First-principles data

LDA predicts that a neutral tellurium-site vacancy (site 2 of 4) in a sheet of ReTe2 (tellurium-rich, 36 atoms/cell) (remark: doubtful: it includes the strain energy of another functional's geometry) has an E_f of 3.3 eV.

PBEsol gives a neutral yttrium-site vacancy (3-fold site) in Ni2Y5As (#69) (32 atoms/cell) a DOS near EF (about ±0.4 eV) of 0.891 states/eV per atom.

HSE06 predicts that Hf2SiGe (#123) has a DOS near EF (about ±0.4 eV) of 0.171 states/eV per atom and a mixing energy relative to HfSi and HfGe in the Fm-3m structure of 2.434 meV atom⁻¹.

PBEsol predicts that the (11-20) surface of CaYRh4Sn2 (P-6m2) (4.4 Å film) has a DOS near EF (about ±0.2 eV) of 0.957 states/eV per atom.

HSE06 predicts that Al8Ba2SeS13 (#1) has a theoretical largest energy gap near the Fermi level of 3.995 eV and a theoretical energy separation between the highest filled and lowest empty states of 3.995 eV.

PET-OMat-S (machine-learned potential) predicts that Cd3Hg2S4Te (Imm2) has a ΔEf of -0.4 eV per atom.

vdW-DF3-opt1 predicts that the (110) surface of SnRu (#221) (13.6-Å-thick slab) (remark: doubtful: it includes the strain energy of another functional's geometry) has an E_surf of 1.2 J/m^2.

HSE06 gives the (11-20) surface of KNCO (#160) (6.2-Å-thick slab) an ionization potential of 6.3 eV.

r2SCAN predicts that NiKCl3 (#12) (remark: doubtful: the run may have ended in a false, metastable or unconverged electronic or spin state) has a highest spin moment of any atom of 1.468 μ_B.

PBEsol gives NiRh3 (#139) a volume of 13 Å3/atom.

HSE06 predicts that the (100) surface of α-WB (I41/amd) (7.8 Å film) (remark: doubtful: it includes the strain energy of another functional's geometry) has an E_surf of 4.0 J/m^2.

r2SCAN gives a neutral zinc-site vacancy in CdZn2Te3 (#36) (36-atom supercell, elemental reference states) an E_f of 2.6 eV.